First-principles data

According to r2SCAN, La$_{2}$Ag$_{6}$Zn$_{3}$ (space group P$\bar{6}$2m) has a zz component of the La electric-field-gradient tensor in its principal axis system of 3.17 ×10²¹ V/m², a La-site field-gradient asymmetry parameter of 0.00, a magnitude of C$_{Q}$(La) of 15.8 MHz, a highest-frequency La NQR line of 3.38 MHz, a zz component of the Zn electric-field-gradient tensor in its principal axis system of 3.91 ×10²¹ V/m² and a Zn-site field-gradient asymmetry parameter of 0.34.